Calculations on Al4Cu2Rh in Cmmm, no. 65 (biaxially strained by +2% in the (001) plane, cell otherwise fixed) with PBEsol yield a calculated band gap Eg of 0.0 eV. With MACE-MPA-0 (machine-learned potential), we obtain for K2Li2CuPdS4 in Cm (remark: without LO-TO splitting) a top zone-centre optical mode of 362 cm⁻¹. With MACE-MPA-0 (machine-learned potential), we obtain for corundum-type Mg4Ta2O9 in P-3c1 (-1.5% biaxial strain in the (0001) plane) an E_strain of 5.245 meV/atom and an average in-plane stress (tensile positive) of -5.118 GPa. When CdGeP2 (chalcopyrite, I-42d) is measured, the band gap is 1.72 eV (300 K, direct, undoped). With DD-r²SCANH, we obtain for chalcopyrite CdGeP2 (biaxially strained by +0.8% in the (110) plane) a calculated Eg (direct) of 1.557 eV and a median energy of optical transitions of 4.471 eV. With PET-OMat-S (machine-learned potential), we obtain for Ca4Bi2O in I4/mmm (+1.5% biaxial strain in the (100) plane) an E_strain of 3.313 meV/atom and an average in-plane stress (tensile positive) of 1.278 GPa. With r²SCAN, we obtain for KSbSeTe in R3m, no. 160 a calculated band gap Eg of 1.1 eV. With r²SCAN+D3(BJ), we obtain for F2O6P2Ti in P-3, no. 147 a lattice constant a of 5.082 angstrom, a unit-cell parameter c of 6.251 angstrom, a ρ of 2.895 g/cm³ and a mean nearest-neighbor separation of 1.553 angstrom. Calculations on SnTe2 in P6_3mc, no. 186 ([0001] axis strained by +3%, remaining dimensions unchanged) with r²SCAN+D3(BJ) yield a mean nearest-neighbor separation of 2.966 angstrom, a minimum first-shell coordination distance d_min of Sn of 2.963 angstrom and a d_max from Sn to its first coordination shell of 2.971 angstrom.